First-principles data

4H-SiC (P63mc), As on Si's site next to a vacancy of C, 4H polytype, charge 0, spin 1/2, on the hexagonal site of Si and the quasi-cubic site of C, about Cs symmetry, nucleus: C with 4 Si at 1.87 to 1.90 Å, 1.88 Å from the atom with the most spin, mean of 2 alike by r2SCAN on HSE06 geometries (remark: in a test radical the isotropic part was over 25% off the all-electron value) -> ¹³C Fermi contact term a 30.8 MHz, b(¹³C) (where A∥ = a + 2b) 3.47 MHz